First-principles data

rev-vdW-DF2 gives ScZnInO4 in R3m (+1% biaxial strain in the (0001) plane) an elastic strain energy of 2.265 meV/atom and an avg. in-plane stress (+ = tension) of 2.924 GPa.

GFN1-xTB (tight binding) predicts that monoclinic Si₆Ge₃CSn₂ in Cm, no. 8 (-1.5% equibiaxial strain in (001)) has an elastic strain energy of 5.321 meV/atom and an avg. in-plane stress (+ = tension) of -0.744 GPa.

PET-OMAD-S+D3(BJ) (machine-learned potential) gives rhombohedral Sc₃InO₆ in R3, no. 146 (-2% equibiaxial strain in (0001)) an elastic strain energy of 10.00 meV/atom and an avg. in-plane stress (+ = tension) of -6.972 GPa.

rigid-ion Morse (force field) gives monoclinic Li2ZrO3 in C2/c (+1.5% biaxial strain in the (001) plane) an elastic strain energy of 2.783 meV/atom and an avg. in-plane stress (+ = tension) of 2.816 GPa.

non-SCC DFTB (tight binding) predicts that low cristobalite (silica) (+2.25% [001]/[100] shear strain) has an elastic strain energy of 1.511 meV/atom and a shearing stress (τ) of 1.597 GPa.

MACE-MPA-0 (machine-learned potential) predicts that HfZrNbN3 in I4mm (+2% biaxial strain in the (110) plane, other dimensions held) has an elastic strain energy of 17.66 meV/atom and an avg. in-plane stress (+ = tension) of 11.42 GPa.

DFT (PBEsol) predicts that Ge3Si3N8 in Pm (+0.8% biaxial strain in the (010) plane) has an elastic strain energy of 2.035 meV/atom and an avg. in-plane stress (+ = tension) of 3.745 GPa.

MACE-MPA-0 (machine-learned potential) gives tetragonal Ti₂TaBa₃O₉ in P4/mmm, no. 123 (-2% equibiaxial strain in (001)) an elastic strain energy of 10.77 meV/atom and an avg. in-plane stress (+ = tension) of -6.535 GPa.

PBE+D3(BJ) predicts that monoclinic ordered SnS₁.₂₅Se₀.₇₅ in Cm, no. 8 (-1.5% uniaxial deformation along [010]) has an elastic strain energy of 1.823 meV/atom and a σ_uniaxial (tensile > 0) of -1.641 GPa.

PET-MAD-S 1.6 (machine-learned potential) gives rock salt rubidium fluoride (-2% equibiaxial strain in (110)) an elastic strain energy of 3.115 meV/atom and an avg. in-plane stress (+ = tension) of -1.096 GPa.

PET-OMAD-S (machine-learned potential) predicts that rhombohedral GaB₄N₃P₂ in R3m, no. 160 (+1% equibiaxial strain in (0001)) has an elastic strain energy of 2.412 meV/atom and an avg. in-plane stress (+ = tension) of 4.216 GPa.

DFT (PBE) gives SiGe in P21/m (-2% biaxial strain in the (001) plane) an elastic strain energy of 9.960 meV/atom and an avg. in-plane stress (+ = tension) of -3.668 GPa.

Stillinger-Weber (force field) predicts that a 2D sheet of MoSSe (in-plane strain: -1.5%, biaxial) has an elastic strain energy of 5.738 meV/atom and a mean normal membrane stress (tension positive) of -2.124 N/m.

CHGNet 0.3.0 (machine-learned potential) gives monoclinic OsSbSe in P2₁/c, no. 14 (ε_biax = +2.4% in the (001) plane, all other strains zero) an elastic strain energy of 16.74 meV/atom and an avg. in-plane stress (+ = tension) of 5.214 GPa.

DFT (PBEsol) predicts that hexagonal yttrium chloride in P6₃/m, no. 176 (-2.4% uniaxial deformation along [0001]) has an elastic strain energy of 1.358 meV/atom and a σ_uniaxial (tensile > 0) of -0.836 GPa.

MACE-MPA-0 (machine-learned potential) predicts that monoclinic Ni₂PdRuGe₄ in Pm, no. 6 (+1.5% equibiaxial strain in (100)) has an elastic strain energy of 3.148 meV/atom and an avg. in-plane stress (+ = tension) of 2.228 GPa.

DFT (PBEsol) gives InGa3Al2N6 in Cm (+3% biaxial strain in the (010) plane) an elastic strain energy of 23.18 meV/atom and an avg. in-plane stress (+ = tension) of 10.50 GPa.

EAM (force field) predicts that orthorhombic Ni₅CuFe₂ in Pmmm, no. 47 (+0.5% equibiaxial strain in (001)) has an elastic strain energy of 0.248 meV/atom and an avg. in-plane stress (+ = tension) of 0.691 GPa.

LAK gives rock salt aluminum nitride (-4.5% equibiaxial strain in (110)) an elastic strain energy of 84.36 meV/atom and an avg. in-plane stress (+ = tension) of -39.42 GPa.

PET-OMat-S (machine-learned potential) gives orthorhombic Ni₃Co₃Fe₂ in Pmmm, no. 47 (+1.2% uniaxial deformation along [100]) an elastic strain energy of 0.589 meV/atom and a σ_uniaxial (tensile > 0) of 1.438 GPa.

SevenNet-0 (machine-learned potential) gives MgCoNi2C in P4/mmm (+1.5% shear strain between [100] and [001]) an elastic strain energy of 0.170 meV/atom and a shearing stress (τ) of 0.330 GPa.

DFT (PBEsol) predicts that 2H-LiNbS2 in P63/mmc (-1.2% uniaxial strain along [11-20]) has an elastic strain energy of 1.406 meV/atom and a σ_uniaxial (tensile > 0) of -2.276 GPa.

rigid-ion Morse (force field) predicts that orthorhombic ordered Ba₀.₅Sr₀.₅ZrO₃ in Imm2, no. 44 (-1% equibiaxial strain in (010)) has an elastic strain energy of 3.957 meV/atom and an avg. in-plane stress (+ = tension) of -4.479 GPa.

DFT (PBEsol) gives trigonal Cd₂SrAs₂ in P3̄m1, no. 164 (+3% strain along the [11̄00] axis, no transverse cell relaxation) an elastic strain energy of 6.541 meV/atom and a σ_uniaxial (tensile > 0) of 2.919 GPa.

PET-OMAD-S (machine-learned potential) predicts that a 2D sheet of GaSbSe₃ (in-plane strain: +3%, biaxial) has an elastic strain energy of 14.27 meV/atom and a mean normal membrane stress (tension positive) of 3.468 N/m.

PET-OMat-S (machine-learned potential) gives monoclinic ordered GaAs₀.₈Sb₀.₂ in Cm, no. 8 (+1.5% uniaxial deformation along [010]) an elastic strain energy of 1.528 meV/atom and a σ_uniaxial (tensile > 0) of 1.314 GPa.

CHGNet 0.3.0 (machine-learned potential) predicts that CaLaAuSi3 in Amm2 (-1.5% biaxial strain in the (001) plane) has an elastic strain energy of 1.386 meV/atom and an avg. in-plane stress (+ = tension) of -0.690 GPa.

MACE-MPA-0 (machine-learned potential) predicts that orthorhombic Ru₂NbSr₃O₉ in Cmmm, no. 65 (-1% equibiaxial strain in (001)) has an elastic strain energy of 2.063 meV/atom and an avg. in-plane stress (+ = tension) of -2.593 GPa.

DFT (PBEsol) gives rhombohedral ordered AlP₀.₅As₀.₅ in R3m, no. 160 (ε_biax = +1% in the (0001) plane, all other strains zero) an elastic strain energy of 2.493 meV/atom and an avg. in-plane stress (+ = tension) of 1.872 GPa.

PET-OMat-S (machine-learned potential) gives tetragonal Pb₂CGe in P4̄m2, no. 115 (+1.5% [001]/[100] shear strain) an elastic strain energy of 0.493 meV/atom and a shearing stress (τ) of 0.354 GPa.

PET-MAD-S 1.6 (machine-learned potential) predicts that Nb2WMo2 in C2/m (+1.2% uniaxial strain along [010]) has an elastic strain energy of 1.361 meV/atom and a σ_uniaxial (tensile > 0) of 2.194 GPa.

SevenNet-l3i5 (machine-learned potential) gives orthorhombic NiPdCoMn in Pmm2, no. 25 (ε_biax = +2% in the (010) plane, all other strains zero) (remark: doubtful: it relaxed to a cell whose proportions differ from the given one's by over 8%) an elastic strain energy of 7.812 meV/atom and an avg. in-plane stress (+ = tension) of 4.707 GPa.